Calculated properties

formula & space group & case & theory & remark & result & observed \\
\hline
GeSi4 & I41/a & As substituting for Ge, 1 in 8 & optB88-vdW & doubtful: it includes the strain energy of another functional's geometry & substitution energy E_sub 0.63 eV & - \\
magnesium titanate & P-1, no. 2 & - & HSE06 hybrid DFT & - & lattice parameter along the a axis 5.418 Å; b 5.460 Å; unit cell dimension c 5.724 Å; density 2.808 g cm⁻³; mean nearest-neighbour (NN) spacing 1.850 Å; separation of the closest pair of atoms 1.749 Å & MgTiO3 (geikielite, rhombohedral, R-3): density 3.896 g/cm³ (X-ray) \\
KTlCu2Cl4 (010) surface & I222, no. 23 & 11.0 Å film & r2SCAN meta-GGA & - & IP 5.90 eV & - \\
H3SBr & R3m, no. 160 & point defect Va(S) (q = 0), 35-atom cell, from the pure elements & SCAN+rVV10 & doubtful: it includes the strain energy of another functional's geometry & defect formation energy 1.40 eV & - \\
SrScSb & I4/mmm, no. 139 & point defect Sb(Sc) (q = 0), 30-atom cell, from the pure elements & DFT (PBEsol) & - & defect formation energy -0.24 eV & - \\
W6Mo (100) surface & Fmmm, no. 69 & 7.9 Å film & r2SCAN meta-GGA & - & mean nearest-neighbour (NN) spacing 2.558 Å; slab thickness d between the centres of the outermost atoms 6.139 Å; separation of the closest pair of atoms 2.483 Å & - \\
Cd3AsCl2Br & Pm, no. 6 & - & HSE06 hybrid DFT & - & calculated largest eigenvalue gap in the neighborhood of the Fermi level 1.657 eV; calculated energy gap between occupied and unoccupied states 1.657 eV & - \\
Ti6VSb2 & P-62m, no. 189 & point defect N(i) (q = 0), 27-atom cell & r²SCAN+SOC & - & mean density of states in a window of roughly ±0.4 eV centred on EF 0.906 states/eV per atom & - \\
Ti3VO6 & Pm & neutral Ti vacancy (site 2 of 3), 30-atom cell & r2SCAN meta-GGA & - & mean density of states in a window of roughly ±0.4 eV centred on EF 0.287 states/eV per atom; spin polarisation in the vicinity of the Fermi level -16.91 %; net μ_spin per cell 4.99 Bohr magnetons; largest local magnetic moment (spin contribution) 1.972 Bohr magnetons & - \\
Ti4Co3IrGe4 & Pm, no. 6 & - & r2SCAN meta-GGA & - & density 8.412 g cm⁻³; mean nearest-neighbour (NN) spacing 2.449 Å; lattice parameter along the a axis 6.229 Å; b 3.805 Å; unit cell dimension c 7.089 Å; conventional unit cell angle β 90.29 degrees & - \\
HfPd3Al2 & P-3m1 & (10-10) surface, 7.7 Å film & SevenNet-0 (machine-learned potential) & - & surface energy σ 1.38 J/m2 & - \\
EuPdGe3 (100) surface & I4mm, no. 107 & 8.9 Å film & DFT (PBEsol) & - & mean density of states in a window of roughly ±0.2 eV centred on EF 1.041 states/eV per atom; largest local magnetic moment (spin contribution) 6.779 Bohr magnetons & - \\
UFe2Si2 & I4/mmm & (100) surface, 3.9 Å film & SOGGA & - & work function φ 4.30 eV & - \\
titanium disulfide & - & 2D sheet & MS1 & - & electron affinity (EA) 5.58 eV & - \\
CrIr4Ru & Amm2, no. 38 & - & MACE-MPA-0 (machine-learned potential) & - & isotropic aggregate VS 3.225 km/s; Debye temperature from elastic constants 444.0 K & - \\
La3Ag2Zn & P4/mmm, no. 123 & - & WC & - & mean density of states in a window of roughly ±0.2 eV centred on EF 1.065 states/eV per atom & - \\